| Crystal | Space group | Functional | Minimum optical phonon frequency ω_min at the Γ point (imaginary modes negative) [cm⁻¹] |
|---|---|---|---|
| Y2ScN3 | P-3m1, #164 | DFT (PBEsol) | 132.5 |
| HfZrNb2Sn2 | I4mm | PET-OMat-S (machine-learned potential) | 68.10 |
| NiAgCu5 | I4mm | SevenNet-0 (machine-learned potential) | 62.51 |
| CsKPdH4 | I-4m2, #119 | DFT (PBEsol) | 43.65 |
| KRuO3 | P2_1/c, #14 | MACE-MPA-0 (machine-learned potential) | 33.41 |
| MgHf3N | Cmcm, #63 | PET-OMAD-S (machine-learned potential) | 75.91 |
| AgTl2CrCl6 | C2/m | PET-OMat-S (machine-learned potential) | 21.39 |
| Li2NbO3 | C2/m | SevenNet-0 (machine-learned potential) | 100.6 |
| Sr2Pd2Ga | C2/c | MACE-MPA-0 (machine-learned potential) | 62.46 |
| Ti5As2S | Pbam, #55 | PET-MAD-S 1.6 (machine-learned potential) | 88.69 |
| ScZr4Ru5 | P4/mmm | DFT (PBEsol) | 53.55 |
| ScFeSi | P4/nmm, #129 | DFT (r2SCAN) | 172.2 |